{"compound": "La2CoPtC", "space_group": "P4/mmm, tetragonal", "method": "r2SCAN", "400–700 nm absorption cross section per volume of a sphere in water in the small-particle limit [μm²/μm³]": 18, "700–1350 nm absorption cross section per volume of a sphere in water in the small-particle limit [μm²/μm³]": 6.4}